DFT results

| Crystal | Space group | Case | Theory | Remark | Result |
|---|---|---|---|---|---|
| amorphous MoO3 with an OH density of 4.1 nm⁻², as a model of native Mo oxide | - | reaction Hf(NMe2)4 → Hf(NMe2)3* + NMe2* (Hf(NMe2)4 = tetrakis(dimethylamido)hafnium) at a full inhibitor layer of (dimethylamino)trimethylsilane (bound by SiMe3(NMe2) + H* → SiC3H9* + C2H7N; 2.7 per nm²), simulation cell cross-section 1.46 nm² | optB88-vdW//r²SCAN+rVV10 | not checked against measurements; a surface atom is drawn up, over an unknown barrier; from a constrained structure, not a true saddle; one patch of a glass that a learned potential made | transition-state energy relative to the separated reactants -0.28 eV; reaction barrier from the adsorbed state 0.80 eV; ΔE‡ shift of the TS level by the inhibitor (inhibited − uninhibited, best site on each) 1.10 eV |
| second transition state in the aqueous cleavage of the Ge-O bond of Ge(OH)3-OSi(OH)3 (a cluster model of SiGe's oxide) by acid hydrolysis with H3O⁺ | - | 3 further explicit waters, etchant at 1 mol/L, associative path; at this point: H transfer | B3LYP-D4/C-PCM | - | Ge–O_LG distance (LG: leaving group) 1.916 Å; imaginary-mode frequency ν_i (magnitude) 262 cm⁻¹ |
| baddeleyite-type HfO2 | - | arsenic atom occupying an oxygen lattice site, charge 0, spin 1/2, on the O site with 3 Hf at a mean 2.08 Å, about C1 symmetry, nucleus: O with 3 Hf at 2.06 to 2.14 Å, 3.14 Å from the atom with the most spin | HSE06 | this charge is never the stable one | integrated p spin density inside the atomic PAW sphere 0.015 electrons |
| In-Ga-Zn oxide (amorphous, 1:4:1 metal atomic ratio) | - | Zn atom (bonded to 4 O; 3.51 Å from the defect) at interstitial H (charge -1; as H on metal; nearest metals Ga at 1.6 Å, Ga at 2.5 Å, In at 2.7 Å, Ga at 2.9 Å and Ga at 3.4 Å) | HSE06 on r²SCAN geometries | such values missed their lab check; a learned potential made the glass; usually not the lowest form at this charge | zinc-67 quadrupolar coupling C_Q -27.2 MHz |
| lone Ti adatom on free-standing phosphorene-like (puckered) monolayer GeS | - | - | HSE06 | the same atoms are lower as another defect; not checked against measurements | charge-neutral formation energy, hcp Ti reference 1.13 eV |
| orthorhombic MoNi3 | Pmmn | (111)-oriented top face, current lying in the (111) plane and normal to [10-1], single-crystalline, specularity p = 0, a axis shorter than b | r²SCAN + a Boltzmann size-effect model | not checked against measurements; its bulk resistivity comes from a calculation that missed its lab check | film resistivity ρ at t = 5 nm, T = 295 K 29.6 μΩ·cm; film resistivity ρ at t = 10 nm, T = 295 K 25.5 μΩ·cm; film resistivity ρ at t = 20 nm, T = 295 K 23.2 μΩ·cm |
| clean (111) surface of copper | - | reaction Ru(tmm)(CO)3 → Ru(tmm)(CO)2* + CO* (Ru(tmm)(CO)3 = tricarbonyl(trimethylenemethane)ruthenium) at a full inhibitor layer of aniline (bound by aniline → C6H6N* + ½ H2; 5.4 per nm²), less one molecule per cell,, 1.48 nm² surface unit cell, gas-phase pressure of 10 Pa | transition-state theory on optB88-vdW//r²SCAN+rVV10 | not checked against measurements; a surface atom is drawn up, over an unknown barrier; from a constrained structure, not a true saddle; with estimated vibrations | lg(k/s⁻¹) for the reaction starting from the adsorbed state, 250 °C -15.4 |
| W native oxide, modeled as a-WO3 with 4.1 OH/nm² | - | reaction Ru(tmm)(CO)3 → Ru(tmm)(CO)2* + CO (Ru(tmm)(CO)3 = tricarbonyl(trimethylenemethane)ruthenium) at a full inhibitor layer of (dimethylamino)trimethylsilane (bound by SiMe3(NMe2) + H* → SiC3H9* + C2H7N; 2.7 per nm²), less one molecule per cell,, simulation cell cross-section 1.46 nm² | r²SCAN+rVV10 | an unconfirmed saddle; one patch of a glass that a learned potential made | Bader atomic charge of the O atom taking part in the reaction, at the transition state -0.92 e; Bader atomic charge of the Ru atom taking part in the reaction, at the transition state 0.88 e; Bader atomic charge of the C atom taking part in the reaction, at the transition state 1.13 e |
| the gas-phase dissociative electron attachment e⁻ + SnMe2I2 → SnMe2I + I⁻ | - | - | r²SCAN-D4//ωB97X-D3(BJ) | not checked against measurements | thermochemical threshold at 0 K -0.26 eV |
| In-Ga-Zn oxide (amorphous, 1:1:4 metal atomic ratio) | - | O atom (bonded to 1 In and 3 Zn; 3.34 Å from the defect) at an O vacancy holding one H (charge -1; as H on metal; the missing O was bonded to 1 Ga and 2 Zn; nearest metals Zn at 1.6 Å, Zn at 1.7 Å, Zn at 2.1 Å, Zn at 2.2 Å and Zn at 3.3 Å) | HSE06 on r²SCAN geometries | such values missed their lab check; a learned potential made the glass; it may ionize in a larger cell; metals trap two of the electrons, and in HSE06 such forms are almost never as stable as charge +1; includes a lasting rearrangement of the glass | C_Q (e²qQ/h) of ¹⁷O 2.52 MHz |
| HfO2, tetragonal, S.G. P42/nmc, 6.25% of cation sites occupied by Ce | - | Hf30Ce2O64 SQS supercell, one configuration, matched to the polar phase's (111) plane at +2% biaxial strain, own lowest-energy orientation | HSE06 on r²SCAN+rVV10 geometries | the same calculation in r2SCAN+rVV10 missed its lab check; the tetragonal cell is distorted, and is tetragonal only on average | relative energy with respect to the ferroelectric Pca2_1 film 31.9 meV per formula unit |
| an isolated pair of neutral C and Mo atoms | - | lowest electronic state found | scalar-relativistic r²SCAN | - | gap from the lowest to the next electron configuration found with the atoms 1.3 Å apart 0.70 eV; gap from the lowest to the next electron configuration found with the atoms 1.4 Å apart 0.59 eV; gap from the lowest to the next electron configuration found with the atoms 1.5 Å apart 0.54 eV |
| gaseous 1-methylcyclopentadiene (MeCpH) | - | C atom (bonded to 2 H and 2 C), isolated, in vacuum | r²SCAN ΔSCF on r²SCAN+rVV10 geometries | - | C 1s core ionization energy (vacuum-level reference, calibrated using one measured peak) 290.72 eV; C 1s core-level shift with respect to C bound to 4 H atoms in gaseous CH4 -0.12 eV; C 1s CLS in the initial-state approximation, relative to C bonded to 4 H in an isolated CH4 molecule 0.69 eV; screening contribution to the C 1s binding energy shift with respect to C bound to 4 H atoms in gaseous CH4 -0.81 eV |
| interstitial H in amorphous InGaZnO4 of low density (5.53 g/cm³) | - | 168-atom sample no. 2, Fermi level at the conduction band minimum, against ½H2 | DD-PBE0 | a learned potential made the glass; not checked against measurements; includes a lasting rearrangement of the glass | defect formation energy at the lowest-energy site (q = -1, OH beside two trapped electrons) -0.25 eV |
| CH3C(C)C(C)CH2(a) → CH3C(C)C(C)CH(a) + H(a) on the Ru(10-11) facet | - | - | optB88-vdW//rev-vdW-DF2 | the same calculation in rev-vdW-DF2 missed its lab check | activation energy from the adsorbed reactant 0.80 eV |
| the transition state of the gas-phase protolysis SiHCl3 + CH3OH → SiHCl2OCH3 + HCl | - | singlet path | ωB97X-D3(BJ) | - | bond-breaking Si···Cl distance 2.57 Å; MBO(Si–Cl) for the breaking bond 0.53; bond-breaking H···O distance 1.07 Å; MBO(H–O) for the breaking bond 0.63; bond-forming Si···O distance 1.76 Å; forming-bond Si-O Mayer BO 0.82 |